Calculated properties

monoclinic Sn3S2Se4 in Cm, monoclinic | PET-OMat-S+D3(BJ) (machine-learned potential) | lowest zone-centre optic mode frequency (negative when imaginary): 54.49 cm⁻¹
LiBGeO4 in I-4 | SevenNet-0 (machine-learned potential) | lowest zone-centre optic mode frequency (negative when imaginary): 217.2 cm⁻¹
TlSe-type InTe, -2.25% uniaxial strain along [110], other dimensions held | PBE (remark: doubtful) | lowest zone-centre optic mode frequency (negative when imaginary): -65.75 cm⁻¹
rhombohedral FePd in R-3m, rhombohedral | SevenNet-0 (machine-learned potential) | lowest zone-centre optic mode frequency (negative when imaginary): 100.1 cm⁻¹
SiGe in P-6m2 | PET-OMat-S (machine-learned potential) | lowest zone-centre optic mode frequency (negative when imaginary): 75.88 cm⁻¹
AgAsBr4 in C2/m | PBE+D3(BJ) | lowest zone-centre optic mode frequency (negative when imaginary): -59.07 cm⁻¹
tetragonal Ag6InSn in P4/mmm, tetragonal | PBEsol | lowest zone-centre optic mode frequency (negative when imaginary): 59.38 cm⁻¹
trigonal In2BAlAs4 in P3m1, trigonal | GFN1-xTB (tight binding) | lowest zone-centre optic mode frequency (negative when imaginary): -36.23 cm⁻¹
hexagonal MgZnNF in P-6m2, hexagonal, -1% biaxial strain in the (0001) plane | SevenNet-0 (machine-learned potential) | lowest zone-centre optic mode frequency (negative when imaginary): -87.13 cm⁻¹
tetragonal Cd2ZnSe3 in I-4m2, tetragonal | Stillinger-Weber (force field) | lowest zone-centre optic mode frequency (negative when imaginary): 79.37 cm⁻¹
tetragonal KMgScN2 in P-4m2, tetragonal, +2.4% uniaxial strain along [001] | AM05 | lowest zone-centre optic mode frequency (negative when imaginary): 52.32 cm⁻¹
tetragonal Te2MoO9 in P4/mmm, tetragonal | PET-MAD-S 1.6 (machine-learned potential) | lowest zone-centre optic mode frequency (negative when imaginary): -354.8 cm⁻¹
InGa5Te6 in Cm | PET-MAD-S 1.6+D3(BJ) (machine-learned potential) | lowest zone-centre optic mode frequency (negative when imaginary): 42.72 cm⁻¹
monoclinic Cd3Hg3S5Se in Cm, monoclinic | Stillinger-Weber (force field) | lowest zone-centre optic mode frequency (negative when imaginary): 51.50 cm⁻¹
tetragonal RbWN2F in P4/mmm, tetragonal | PET-MAD-S 1.6 (machine-learned potential) | lowest zone-centre optic mode frequency (negative when imaginary): -547.8 cm⁻¹
trigonal TiO2 in P3_221, trigonal | PBE | lowest zone-centre optic mode frequency (negative when imaginary): -26.47 cm⁻¹
Cu2O in Pn-3m | PBEsol | lowest zone-centre optic mode frequency (negative when imaginary): 64.60 cm⁻¹
cubic TiSiO4 in F-43m, cubic | PBE (remark: doubtful) | lowest zone-centre optic mode frequency (negative when imaginary): 23.01 cm⁻¹
rhombohedral AgCrS2 in R3m, rhombohedral, -2% biaxial strain in the (0001) plane | PET-OMat-S (machine-learned potential) | lowest zone-centre optic mode frequency (negative when imaginary): 26.60 cm⁻¹
tetragonal Ba2Mn2Sb3Bi in I4mm, tetragonal | PET-OMat-S (machine-learned potential) | lowest zone-centre optic mode frequency (negative when imaginary): -110.6 cm⁻¹
tetragonal SrPd2AsSb in I4mm, tetragonal | PET-MAD-S 1.6 (machine-learned potential) | lowest zone-centre optic mode frequency (negative when imaginary): -46.36 cm⁻¹
rhombohedral Zn2SeTe in R3m, rhombohedral | PBEsol | lowest zone-centre optic mode frequency (negative when imaginary): 45.75 cm⁻¹
ZrSe2, two-dimensional crystal | PBE | lowest zone-centre optic mode frequency (negative when imaginary): 94.38 cm⁻¹
rhombohedral Al2PSb in R3m, rhombohedral | MACE-MPA-0 (machine-learned potential) | lowest zone-centre optic mode frequency (negative when imaginary): 75.75 cm⁻¹
CuAu-ordered AgInSe2, +3% biaxial strain in the (110) plane, other dimensions held | PBEsol | lowest zone-centre optic mode frequency (negative when imaginary): 39.55 cm⁻¹
cubic SnSi7 in P-43m, cubic, +1% biaxial strain in the (001) plane | revPBE | lowest zone-centre optic mode frequency (negative when imaginary): 101.8 cm⁻¹
tetragonal AlNbO4 in I-4m2, tetragonal | SevenNet-l3i5 (machine-learned potential) | lowest zone-centre optic mode frequency (negative when imaginary): 134.2 cm⁻¹
half-Heusler NbFeSb | SevenNet-l3i5 (machine-learned potential) | lowest zone-centre optic mode frequency (negative when imaginary): 148.1 cm⁻¹
tetragonal Si2GeSn in P-4m2, tetragonal, -2.4% biaxial strain in the (001) plane | LDA | lowest zone-centre optic mode frequency (negative when imaginary): 70.28 cm⁻¹
rhombohedral InAlPAs in R3m, rhombohedral, +2% biaxial strain in the (0001) plane | GFN1-xTB (tight binding) | lowest zone-centre optic mode frequency (negative when imaginary): 20.65 cm⁻¹
hexagonal Ge3Si in P6_3mc, hexagonal, +4.5% shear strain between [0001] and [1-100] | r2SCAN | lowest zone-centre optic mode frequency (negative when imaginary): 54.96 cm⁻¹
cubic AlIn3 in Pm-3m, cubic | PBE | lowest zone-centre optic mode frequency (negative when imaginary): 47.89 cm⁻¹